DFT results

Within DFT (PBEsol), a Zr atom occupying a Sc lattice site (Zr_Sc) (4-fold site) in Sc8CS4 [R-3m] (3.12% Zr doping) is found to have a density of states within about 0.4 eV of the Fermi level of 0.550 states/eV per atom.
Within CHGNet 0.3.0 (machine-learned potential), a (001)-oriented surface of CuCo2As2O8 [P-1] (6.2 Å thick film) is found to have a surface energy of 0.18 J/m².
Within DFT (PBEsol), a neutral vacancy on the Cl sublattice (V_Cl) (site 3 of 6) in Li2AgMnCl6 [P1] (30-atom simulation cell) is found to have a calculated widest gap near the Fermi level of 0.726 eV and a calculated gap between filled and empty levels of 0.000 eV.
Within r2SCAN meta-GGA, a (11-20)-oriented surface of MnCu3Al6 [P3m1] (4.1 Å thick film) is found to have a work function of 4.48 eV.
Within SevenNet-l3i5 (machine-learned potential), Mg4IrRh3 [R-3m] is found to have a bulk modulus of 133 GPa.
Within DFT (PBEsol), the (010) surface of FeCo5 [Cmmm] (10.5 Å film) is found to have a work function of 4.72 eV.
Neutral H at an interstitial site (H_i) in Ti3Cu2Al [P4/mmm] (24-atom simulation cell, with respect to the elemental phases) was studied in DFT (PBEsol), where its defect formation energy equals -0.45 eV.
A (001)-oriented surface of scheelite-type ErCrO4 (5.6 Å thick film) was studied in DFT (PBEsol), where its density of states within about 0.2 eV of the Fermi level equals 1.673 states/eV per atom and its largest spin moment on one atom equals 2.596 μB.